AuCuF6 (space group R-3, rhombohedral) (applied [0001]–[11-20] shear of +4.5%) was studied in DFT (PBEsol), where its strain energy per atom equals 2.257 meV atom⁻¹ and its shearing stress equals 1.187 GPa.